Simulation summary

## chalcopyrite SnBeAs2
DFT-r2SCAN results
F_vib(50 K): 44 meV atom⁻¹
F_vib(100 K): 40 meV atom⁻¹
F_vib(200 K): 25 meV atom⁻¹
F_vib(298 K): -1 meV atom⁻¹
F_vib(600 K): -119 meV atom⁻¹
F_vib(1000 K): -333 meV atom⁻¹

## rhombohedral MgSiF6 in #148
DFT-r2SCAN results
F_vib(50 K): 73 meV atom⁻¹
F_vib(100 K): 71 meV atom⁻¹
F_vib(200 K): 64 meV atom⁻¹
F_vib(298 K): 49 meV atom⁻¹
F_vib(600 K): -30 meV atom⁻¹
F_vib(1000 K): -190 meV atom⁻¹

## KGaCl4 in Pnna
r²SCAN+rVV10 results
F_vib(50 K): 29 meV atom⁻¹
F_vib(100 K): 23 meV atom⁻¹
F_vib(200 K): -2 meV atom⁻¹
F_vib(298 K): -37 meV atom⁻¹
F_vib(600 K): -187 meV atom⁻¹
F_vib(1000 K): -444 meV atom⁻¹

## monoclinic CrCa2SbO6 in #11
r²SCAN+U results
F_vib(50 K): 67 meV atom⁻¹
F_vib(100 K): 66 meV atom⁻¹
F_vib(200 K): 58 meV atom⁻¹
F_vib(298 K): 44 meV atom⁻¹
F_vib(600 K): -38 meV atom⁻¹
F_vib(1000 K): -202 meV atom⁻¹

## Cs2Mo3O9(SeO3) in P63
DFT-r2SCAN results
F_vib(50 K): 66 meV atom⁻¹
F_vib(100 K): 63 meV atom⁻¹
F_vib(200 K): 50 meV atom⁻¹
F_vib(298 K): 29 meV atom⁻¹
F_vib(600 K): -70 meV atom⁻¹
F_vib(1000 K): -257 meV atom⁻¹

## tetragonal NbLaNaKO5 in #129
DFT-r2SCAN results
F_vib(50 K): 56 meV atom⁻¹
F_vib(100 K): 53 meV atom⁻¹
F_vib(200 K): 41 meV atom⁻¹
F_vib(298 K): 20 meV atom⁻¹
F_vib(600 K): -82 meV atom⁻¹
F_vib(1000 K): -274 meV atom⁻¹

## tetragonal Cu2Bi2O2SeS in #99
DFT-r2SCAN results
F_vib(50 K): 32 meV atom⁻¹
F_vib(100 K): 26 meV atom⁻¹
F_vib(200 K): 4 meV atom⁻¹
F_vib(298 K): -29 meV atom⁻¹
F_vib(600 K): -172 meV atom⁻¹
F_vib(1000 K): -421 meV atom⁻¹

## pyroxene-type FeGeO3
r²SCAN+U results
F_vib(50 K): 70 meV atom⁻¹
F_vib(100 K): 69 meV atom⁻¹
F_vib(200 K): 61 meV atom⁻¹
F_vib(298 K): 45 meV atom⁻¹
F_vib(600 K): -38 meV atom⁻¹
F_vib(1000 K): -203 meV atom⁻¹

## tetragonal copper cadmium tin telluride (Cu2CdSnTe4) in #121
r²SCAN+rVV10 results
F_vib(50 K): 20 meV atom⁻¹
F_vib(100 K): 13 meV atom⁻¹
F_vib(200 K): -15 meV atom⁻¹
F_vib(298 K): -55 meV atom⁻¹
F_vib(600 K): -222 meV atom⁻¹
F_vib(1000 K): -502 meV atom⁻¹

## monoclinic AgNa5Ge2S7 in #15
DFT-r2SCAN results
F_vib(50 K): 33 meV atom⁻¹
F_vib(100 K): 28 meV atom⁻¹
F_vib(200 K): 8 meV atom⁻¹
F_vib(298 K): -22 meV atom⁻¹
F_vib(600 K): -158 meV atom⁻¹
F_vib(1000 K): -397 meV atom⁻¹

## monoclinic InKP2O7 in #14
DFT-r2SCAN results
F_vib(50 K): 87 meV atom⁻¹
F_vib(100 K): 85 meV atom⁻¹
F_vib(200 K): 75 meV atom⁻¹
F_vib(298 K): 58 meV atom⁻¹
F_vib(600 K): -25 meV atom⁻¹
F_vib(1000 K): -187 meV atom⁻¹

## orthorhombic zinc vanadium oxide (ZnVO3) in #63
r²SCAN+U results
F_vib(50 K): 69 meV atom⁻¹
F_vib(100 K): 68 meV atom⁻¹
F_vib(200 K): 58 meV atom⁻¹
F_vib(298 K): 41 meV atom⁻¹
F_vib(600 K): -46 meV atom⁻¹
F_vib(1000 K): -216 meV atom⁻¹